According to ωB97M-V/SMD//B3LYP-D4, TS2 for Ge–O bond cleavage in Ge(OGeH3)(OH)2-OGeH3 (GeO2 cluster model) by aqueous OH⁻ (3 further explicit waters, etchant at 1 mol/L, associative path; at this point: Ge-O breaks) has a Wiberg bond index of the Ge–O bond to the leaving group of 0.15, a net atomic charge of the germanium centre from intrinsic atomic orbitals of 1.72 e and a q_IAO(leaving O) of -0.96 e.

At the ωB97M-V/SMD//B3LYP-D4 level, the first intermediate in the aqueous cleavage of the Ge-O bond of Ge(OH)F2-OSiH3 (a cluster model of SiGe's oxide) by HF (3 further explicit waters, etchant at 1 mol/L, associative path; at this point: adduct) shows a Wiberg bond index of the Ge–O bond to the leaving group of 0.69, a net atomic charge of the germanium centre from intrinsic atomic orbitals of 1.87 e and a q_IAO(leaving O) of -0.97 e.